NaTl-type GaLi
functional: PBEsol
remark: doubtful
density of states within about 0.2 eV of the Fermi energy: 0.127 states/eV per atom

TiSi in Cmmm, +2% axial strain in the [010] direction
functional: WC
density of states within about 0.2 eV of the Fermi energy: 0.621 states/eV per atom

Ge2SbGaTe5 in P3m1, at a pressure of 3 GPa
functional: LDA
density of states within about 0.2 eV of the Fermi energy: 0.256 states/eV per atom

B2 NiAl in Pm-3m, +3.6% uniaxial strain along [001]
functional: PBEsol
density of states within about 0.2 eV of the Fermi energy: 0.417 states/eV per atom
average band velocity magnitude at EF: 6.963 10⁵ m/s
uniaxial stress (tension positive): 3.844 GPa

NbTiSi4 in F222, uniaxially strained by +1.6% along [100], zero transverse strain
functional: PBEsol
density of states within about 0.2 eV of the Fermi energy: 0.252 states/eV per atom
energy difference ΔE with respect to the unstrained lattice: 3.874 meV atom⁻¹
uniaxial stress (tension positive): 5.733 GPa

Hf5CN4 in R-3m, -3.6% equibiaxial strain in (0001)
functional: PBE
density of states within about 0.2 eV of the Fermi energy: 0.266 states/eV per atom

ordered Sn0.5Ge0.5 in P63/mmc
functional: WC
density of states within about 0.2 eV of the Fermi energy: 0.512 states/eV per atom
average band velocity magnitude at EF: 9.823 10⁵ m/s

NbTi2N3 in P-3m1
functional: optB88-vdW
density of states within about 0.2 eV of the Fermi energy: 0.457 states/eV per atom

NiPdFeMn in P4mm
functional: LDA
remark: doubtful: it relaxed to a cell whose proportions differ from the given one's by over 8%
density of states within about 0.2 eV of the Fermi energy: 1.438 states/eV per atom
average band velocity magnitude at EF: 2.125 10⁵ m/s
electron spin polarization in an energy window around EF: 28.21 %
largest local magnetic moment (spin contribution): 2.513 μ_B

PtPdSi in F-43m, +3% uniaxial strain along [001]
functional: r2SCAN
remark: doubtful
density of states within about 0.2 eV of the Fermi energy: 0.332 states/eV per atom
average band velocity magnitude at EF: 8.444 10⁵ m/s
energy difference ΔE with respect to the unstrained lattice: -4.227 meV atom⁻¹

Ru2CoNiAl4 in R-3m
functional: PBE
density of states within about 0.2 eV of the Fermi energy: 0.216 states/eV per atom

NbV4C5 in I4/mmm
functional: PW91
density of states within about 0.2 eV of the Fermi energy: 0.566 states/eV per atom

ordered GaP0.5Sb0.5 in P3m1
functional: r²SCAN+D3(BJ)
density of states within about 0.2 eV of the Fermi energy: 0.031 states/eV per atom

Ta3Cr3C4 in P-3m1, at a pressure of 5 GPa
functional: PBEsol
density of states within about 0.2 eV of the Fermi energy: 0.760 states/eV per atom
electron spin polarization in an energy window around EF: 4.26 %
largest local magnetic moment (spin contribution): 0.778 μ_B

bcc Mo
functional: PBE
density of states within about 0.2 eV of the Fermi energy: 0.621 states/eV per atom
average band velocity magnitude at EF: 7.980 10⁵ m/s

Cu4Ag2Ni in I4mm, (001) plane strained biaxially by -4.5%, remaining dimensions unchanged
functional: revTPSS
density of states within about 0.2 eV of the Fermi energy: 0.336 states/eV per atom